Calculated properties

With DFT-r2SCAN, we obtain for CaIr4Ga4 (Imm2, No. 44) a magnetization M of 0.00 μ_B/atom.

With DFT-r2SCAN, we obtain for Rb4LiTlO4 (I222, No. 23) a magnetization M of 0.00 μ_B/atom.

Calculations on Cs2AgGaF6 (R-3m, No. 166) with DFT-r2SCAN yield a magnetization M of 0.00 μ_B/atom.

With r2SCAN+U+rVV10, we obtain for RuMoBr6 (Pmm2, No. 25) a magnetization M of 0.00 μ_B/atom.

Calculations on Tl2SrMoO5 (I4mm) with DFT-r2SCAN yield a magnetization M of 0.00 μ_B/atom.

With r2SCAN+U, we obtain for TlCrCl3 (I4/mcm, No. 140) a magnetization M of 0.80 μ_B/atom.

With optB86b-vdW, we obtain for KAgS (P63/mmc, No. 194) a magnetization M of 0.00 μ_B/atom.

Calculations on K2SrCr2O8 (R-3m, No. 166) with r2SCAN+rVV10 yield a magnetization M of 0.00 μ_B/atom.

Calculations on Ac2PtPb (Fm-3m, No. 225) with DFT-r2SCAN yield a magnetization M of 0.00 μ_B/atom.

With r2SCAN+rVV10, we obtain for AgPd2Br5 (C2/c, No. 15) a magnetization M of 0.00 μ_B/atom.

With r2SCAN+rVV10, we obtain for RbAg2Br3 (Cmc21, No. 36) a magnetization M of 0.00 μ_B/atom.

Calculations on rhombohedral bismuth selenide with r2SCAN+D4 yield a magnetization M of 0.00 μ_B/atom.